formula, symmetry, case, method, remark, highest-frequency Γ mode without LO–TO splitting [cm-1]
Al3 Cu1 Pt2, P-3m1, -, r²SCAN, without LO-TO splitting, 304
Ge3 S1 Se1 Te4, P3m1, same cell size and shape as Hf3SSeTe4, rVV10, without LO-TO splitting, 258
arsenopyrite-type IrN2, -, -1.5% axial strain in the [100] direction, r²SCAN, without LO-TO splitting, 902
Br6 Ca1 In1 Na1 Sr1, R3, -, r²SCAN, without LO-TO splitting, 189
Ba2 H2 S1, P-3m1, at a pressure of 4.5 GPa, PBEsol, without LO-TO splitting, 818
Bi2 Se2 Sn1 Te2, R3m, "biaxial ε_∥ = -1.6%, (0001) plane", GFN1-xTB (tight binding), without LO-TO splitting, 209
Ge3S2Se, Immm, -, PBEsol, without LO-TO splitting, 212
S5 Se1 W2 Zr1, Cm, "biaxial ε_∥ = +0.75%, (001) plane", r2SCAN+rVV10, without LO-TO splitting, 426
Ag2 Co1 Cu1, P4/mmm, -, HSE12s, doubtful; without LO-TO splitting, 183
C6 Nb1 Ti5, P-3m1, +3% axial strain in the [0001] direction, r²SCAN, without LO-TO splitting, 715
ReO3-type WO3, -, "biaxial ε_∥ = +3.6%, (111) plane", SevenNet-l3i5 (machine-learned potential), without LO-TO splitting, 576
InB2AsSb2, P3m1, -, r²SCAN, without LO-TO splitting, 615